DFT results

When the reaction Ru(PhEt)(Et-chd) → Ru(PhEt)* + Et-chd (Ru(PhEt)(Et-chd) = (1-ethyl-1,4-cyclohexadiene)(ethylbenzene)ruthenium) on AlN(0001) with 75% of the surface Al atoms bearing NH2 and 25% bearing NH3 (1.00 nm² cell, gas at 10 Pa) is calculated with transition-state theory on r2SCAN+rVV10 (remark: this method missed its lab check on sticking probabilities; a lower path may exist; an upper limit; crowded by its periodic images; from a constrained structure, not a true saddle; the polar slab has an unscreened field; the product isn't quite the equation's; with estimated vibrations), the log10(net TOF / s⁻¹) at 150 °C, without competing reactions is -19.2, the log10(net TOF / s⁻¹) at 250 °C, without competing reactions is -16.3, the log10(net TOF / s⁻¹) at 350 °C, without competing reactions is -14.3 and the log10(net TOF / s⁻¹) at 450 °C, without competing reactions is -12.8.